Calculated properties

- CaY2Te3 (Immm): r²SCAN+rVV10 volume 29.6 Å³/atom
- NaMn2SbS (P4mm): DFT-r2SCAN energy of formation -0.73 eV/atom
- NaGaI₂ (Cmcm): r²SCAN+rVV10 net moment 0.00 μB/atom
- Sr₅Ca₃Si₄ (Pm): DFT-r2SCAN net moment 0.00 μB/atom
- SrAl₂Te₄ (I422): r²SCAN, of the electrons alone, at long wavelengths birefringence 0.283, refractive index 2.569
- Cs2SrCl4 (I-42d): PBE0 band gap by PBE0 6.86 eV
- TmMgPb (I4/mmm): DFT-r2SCAN density 8.72 g/cm³, energy above competing phases -68 meV/atom, states at Fermi level 0.29 per eV per atom
- SnP₂S₆ (R3): a calculation of effective masses (r²SCAN on HSE06's structure, without spin-orbit coupling) mean hole mass 1.46 mₑ, density-of-states mass of the electrons 0.66 mₑ, electron mass in the lightest direction 0.57 mₑ, electron mass in the heaviest direction 1.15 mₑ, electrons' distance to the next band at their edge 2.37 eV, density-of-states mass of the holes 5.15 mₑ